Calculated properties

crystal	space group	theory	electron density of states mass [m_e]	effective density of conduction states at 300 K [per cm³]	distance to the next conduction band of its spin [eV]	hole mass [m_e]	hole density of states mass [m_e]	effective density of valence states at 300 K [per cm³]
Tl3Bi3NpSe8	R-3m	r2SCAN+rVV10	0.29	3.9e+18	0.11	0.46	0.41	6.5e+18